Computed values

1. Zn6SSe2Te3 (Aem2): r2SCAN+rVV10+SOC (remark: doubtful: it includes the strain energy of another functional's geometry) total-energy difference E − E(ordered Pmm2) -1.039 meV atom⁻¹
2. InAl3As4 (Amm2): vdW-DF3-opt2 (remark: doubtful: it includes the strain energy of another functional's geometry) total-energy difference E − E(ordered Pmm2) 7.531 meV atom⁻¹